## Rh5Sr2Ge4 [Fmmm], neutral Rh-site vacancy (site 3 of 3), 33-atom cell, from the pure elements
MACE-MPA-0 (machine-learned potential) results
energy of formation: 1.31 eV

## Y2Rh5P2 [P4/mmm], neutral P vacancy, 36-atom cell, from the pure elements
r2SCAN meta-GGA results
energy of formation: 3.91 eV

## PdRb2F3Br [Amm2], neutral Pd-site vacancy, 28-atom cell, from the pure elements
MS1 results
remark: doubtful: it includes the strain energy of another functional's geometry
energy of formation: 2.99 eV

## ScTaFe4 [F-43m], neutral C interstitial, 24-atom cell, from the pure elements
BEEF-vdW results
remark: doubtful: it includes the strain energy of another functional's geometry
energy of formation: 0.89 eV

## Hg2Ca [P6/mmm], neutral Hg-site vacancy, 36-atom cell, Hg-rich
SevenNet-0 (machine-learned potential) results
energy of formation: 0.57 eV

## YZnIn6 [P4/mmm], neutral Zn-on-Y antisite, 32-atom cell, from the pure elements
OFR2 results
remark: doubtful: it includes the strain energy of another functional's geometry
energy of formation: 2.45 eV

## TeP2O6F2 [P-3], neutral F-site vacancy, 33-atom cell, from the pure elements
HSE06+D3(BJ) results
remark: doubtful: it includes the strain energy of another functional's geometry
energy of formation: 5.15 eV

## Sn5Ni5Ta4 [I-4], neutral Sn-site vacancy (9-fold site), 28-atom cell, from the pure elements
optB88-vdW results
remark: doubtful: it includes the strain energy of another functional's geometry
energy of formation: 3.82 eV

## Rh2CaBaGe2 [P4mm], neutral Ge antisite on the Rh site, 24-atom cell, from the pure elements
HSE06 hybrid DFT results
remark: doubtful: it includes the strain energy of another functional's geometry
energy of formation: 2.69 eV

## AlGa2InSb4 [I-42m], neutral In antisite on the Al site, 32-atom cell, from the pure elements
MACE-MPA-0 (machine-learned potential) results
energy of formation: 0.24 eV

## Pb2InLiO6 [R3], neutral In antisite on the Pb site (site 2 of 2), 30-atom cell, from the pure elements
DFT (PBEsol) results
energy of formation: 0.05 eV

## TiZr3O8 [I-42m], neutral O-site vacancy (3-fold site), 24-atom cell, from the pure elements
HSE06 hybrid DFT results
remark: doubtful: it includes the strain energy of another functional's geometry
energy of formation: 6.01 eV

## MoCaSr2N4 [Pmn21], neutral Ca antisite on the Sr site, 32-atom cell, from the pure elements
DFT (PBEsol) results
energy of formation: -0.33 eV

## Ni6ZrGe6 [P-31m], neutral Zr antisite on the Ge site (site 1 of 3), 39-atom cell, from the pure elements
HSE06 hybrid DFT results
remark: doubtful: it includes the strain energy of another functional's geometry
energy of formation: 1.08 eV

## Zn2CdMg3Se6 [Cm], neutral Mg-site vacancy (site 2 of 3), 36-atom cell, from the pure elements
DFT (PBEsol) results
energy of formation: 4.80 eV

## Ni4Pt3Co2 [C2/m], neutral Co antisite on the Pt site (next to 4 Co, 6 Ni and 2 Pt), 36-atom cell, from the pure elements
DFT (PBEsol) results
energy of formation: 0.24 eV